Simulation summary

| compound | symmetry | case | method | remark | result |
|---|---|---|---|---|---|
| gas-phase dissociation GeMe3F → GeMe3 + F | - | - | B2GP-PLYP-D3(BJ)//ωB97X-D3(BJ) | not checked against measurements | energy required to break the bond at T = 0 K 5.76 eV |
| the gas-phase ion-pair formation e⁻ + Rh(CO)(PH3) → Rh(CO)⁻ + PH3⁺ + e⁻ | - | - | CCSD(T)//ωB97X-D3(BJ) | not checked against measurements | thermochemical onset at 0 K 9.81 eV |
| SiH₄ on Si-CH₃-terminated α-cristobalite SiO₂(101) (4.9 Si-CH₃ per nm²) | - | coverage 0.61 per nm², intact | rev-vdW-DF2//r2SCAN+rVV10 | not checked against measurements | adsorbate binding energy E_b (more negative = stronger binding) -0.15 eV |
| amorphous Ga-Zn oxide (Ga:Zn = 2:1) | - | O atom (bonded to 3 Ga; 2.68 Å from the defect) at interstitial H (charge -1; as H on metal; nearest metals Ga at 1.7 Å, Ga at 1.8 Å, Ga at 3.2 Å, Ga at 3.3 Å and Ga at 3.6 Å) | DFT (r2SCAN) | not checked against measurements; a learned potential made the glass; usually not the lowest form at this charge; includes a lasting rearrangement of the glass; without the cell's charged background, about 0.2 eV higher per unit of positive charge; with the core hole its sign may differ | initial-state O 1s core-level binding energy shift relative to the O average in the defect-free film 0.38 eV; initial-state O 1s core-level binding energy shift relative to the same atom in the defect-free structure 0.36 eV |
| HfSiO4 | I41/amd | Si on Hf's site, charge 0, Cs symmetry | HSE06 at r2SCAN's lattice | the structure may be metastable in r2SCAN | mean Si–O distance (defect Si to 4 O neighbours) 1.766 Å |
| Ru(0001) surface with a 1/4 ML p(2×2) oxygen adlayer in hcp hollow sites | - | C atom (bonded to H, C and N; C-C 1.36 Å, C-N 1.37 Å) of intact adsorbed imidazole, coverage 0.99 per nm² | r2SCAN ΔSCF on r2SCAN+rVV10 geometries | its lab check passed, but had no case like this; the hole is probably overscreened in this small cell | C 1s core-level binding energy (CLBE, Fermi-level reference, aligned to one measured peak) 285.85 eV |
| reaction Mo((CH3)3CN)2Cl2* + BH2* → Mo((CH3)3CN)2Cl* + BH2Cl* on Mo(110) | - | - | harmonic transition-state theory on rev-vdW-DF2 | this method missed its lab check on barriers | log10 of the forward rate coefficient in s⁻¹ per surface site at 200 °C, for unit coverages of the reactants 2.2; log10 of the forward rate coefficient in s⁻¹ per surface site at 300 °C, for unit coverages of the reactants 3.9; log10 of the forward rate coefficient in s⁻¹ per surface site at 400 °C, for unit coverages of the reactants 5.1; base-10 logarithm of the per-site reverse rate constant in s⁻¹ at 300 °C and unit coverages 11.1 |
| fluorine-on-oxygen substitutional defect in InGaZnO₄ (amorphous, low density, 5.24 g/cm³) | - | at an O site originally bonded to Zn at 1.86 Å, Zn at 1.89 Å, In at 2.05 Å | HSE06 (relaxed in HSE06) | a learned potential made the glass; not checked against measurements; one site in one model; includes a lasting rearrangement of the glass | transition level (+1/−1) below E_c -0.57 eV |
| sublimation 1/2 In2(C2H7N2)2(Me)4(s) → InC4H13N2(g) (C2H7N2 has SMILES CN(C)[NH-]) | - | molecular crystal, space group P-1, 1 formula unit per primitive cell, hypothetical packing copied from the Ga analogue | PBE0-D4//rev-vdW-DF2 | the same calculation in rev-vdW-DF2 missed its lab check on differences between like compounds; the real compound may be bridged, and far less volatile | sublimation energy at 0 K without ZPE 146.9 kJ mol⁻¹; solid-to-gas enthalpy change at 298 K 139.1 kJ mol⁻¹ |
| phosphorus adatom on a free-standing trigonal-prismatic (2H) MoS₂ monolayer | - | - | hybrid DFT (HSE06) | the same atoms are lower as another defect; not checked against measurements | binding energy of the free neutral atom to the sheet (positive if bound) 0.43 eV |
| Cu (copper) | Fm3̄m | self-supporting film (orientation (110), thickness 0.76 nm), 6 atomic layers, 300 K, current along [001] | RPBE on rescaled r2SCAN geometries | not checked against measurements | ballistic conductance normalised to width 9.84 G₀/nm; ballistic conductance normalised to cross-sectional area 0.979 ×10¹⁵ S/m²; conductance per unit cross section relative to bulk in the ballistic limit 0.931; ratio of electrical conductivity to that of the bulk for a common constant relaxation time 0.766 |
| gas-phase ion-pair formation e⁻ + SnMe3(O2CH) → SnMe2(O2CH)⁺ + CH3⁻ + e⁻ | - | - | r2SCAN-D4//ωB97X-D3(BJ) | not checked against measurements | thermochemical onset at 0 K 9.03 eV |
| diamond cubic silicon | - | complex formed by a B substitutional and a N substitutional, charge -1, spin 1/2, about C3v symmetry, nucleus: Si with 4 Si at 2.36 to 2.38 Å, 3.78 Å from the atom with the most spin, mean of 6 alike | r2SCAN on HSE06 geometries | sensitive to the k-mesh; the isotropic part lacks core polarization | ²⁹Si isotropic hf coupling (A_xx + A_yy + A_zz)/3 -11.7 MHz; ²⁹Si dipolar hyperfine coupling T (A∥ = a_iso + 2T) -1.17 MHz |
| wurtzite Al0.83Sc0.17N with Ga on 50% of the cation sites | - | stress-free, one quasi-random Ga24Al16Sc8N48 cell, uniform polarization reversal through the layered hexagonal structure | DFT (PBEsol) | the same calculation in r2SCAN+rVV10 missed its lab check; real films switch at far lower fields | forward-switching intrinsic E_c, from the steepest gradient of the energy–polarization path 27.1 MV/cm; intrinsic coercive field for backward switching, from the steepest slope of the energy path 26.9 MV/cm |
| O at the Σ7(321)[1̄11] symmetric tilt GB in bcc W | - | interstitial, 1.06 solute atoms per nm² | DFT (r2SCAN) | - | smallest distance between an oxygen atom and any tungsten atom 2.03 Å; Bader partial charge on the O solute -1.26 e; normal expansion relative to the clean grain boundary 0.08 Å |
| beta-silicon nitride | - | complex formed by an O substitutional on N and a N monovacancy, charge +1, spin 1/2, on the N site with 3 Si at a mean 1.73 Å and the N site with 3 Si at a mean 1.74 Å, about Cs symmetry, nucleus: N with 3 Si at 1.71 to 1.73 Å, 2.79 Å from the atom with the most spin | hybrid DFT (HSE06) | this charge is never the stable one | smallest-magnitude principal value of the ¹⁴N hyperfine tensor 20.7 MHz; intermediate-magnitude principal value of the ¹⁴N hyperfine tensor 21.1 MHz; A(¹⁴N) principal value (largest in magnitude) 41.2 MHz; part of the ¹⁴N hyperfine constant a_iso due to core-electron spin polarization -6.42 MHz |